Computed values

formula & space group & case & theory & remark & ²⁷Al isotropic hyperfine coupling constant [MHz] & b(²⁷Al) = (A$_{∥}$ − A$_{iso}$)/2 [MHz] \\
\hline
α-Al$_{2}$O$_{3}$ & R$\bar{3}$c, #167 & Ir at an interstitial site, charge -2, spin 1/2, about C1 symmetry, nucleus: Al with 4 O at 1.76 to 1.90 Å and 1 Ir at 2.25 Å, 2.25 Å from the atom with the most spin & HSE06 & a lower, rearranged state exists; the isotropic part lacks core polarization & -6.76 & 1.20 \\
wurtzite AlN & P63mc & Ga on Al's site next to Li on Al's site, charge 0, spin 1, about Cs symmetry, nucleus: Al with 4 N at 1.87 to 1.91 Å, 4.62 Å from the atom with the most spin, mean of 2 alike & HSE06 & the isotropic part lacks core polarization & -13.3 & 0.56 \\